Computed values

Q: What does PBEsol give for Ag_Ru in cubic Nb₆RuAu [Pm3̄] (1 in 4)?
A: The substitution energy E_sub is 1.54 eV.

Task: estimate the PBEsol result for Sb_Se (site 1 of 2) in monoclinic Ag₂Ga₂Se₃Te [C2] (1 in 12).
Answer: substitution energy E_sub 1.46 eV